Q: What does DD-RSH-CAM give for Cuᵢ in CuAu-ordered Ga₀.₅Al₀.₅As in P-4m2 (chemically ordered alloy)?
A: The Cu–As nearest-neighbour bond length for charge +1 is 2.50 Å and the Cu–As nearest-neighbour bond length for charge 0 is 2.51 Å.